Simulation summary

Calculations on trigonal MoSeTe (P3̄m1) with r2SCAN+rVV10 shifted to the HSE06 gap yield a refractive index at long wavelengths of 3.77, an electronic permittivity of 14.2, a refractive index at 589 nm of 4.72, a birefringence at long wavelengths of 0.803, a birefringence at 589 nm of 1.266 and an onset of direct absorption at 1 per μm of 1.63 eV. Calculations on monoclinic Cl₆FeZr (C2/c) with r2SCAN+U+rVV10 shifted to the HSE06 gap yield a refractive index at long wavelengths of 1.93, an electronic permittivity of 3.74, a refractive index at 589 nm of 2.00, a birefringence at long wavelengths of 0.043, a birefringence at 589 nm of 0.052 and a Abbe number of 20.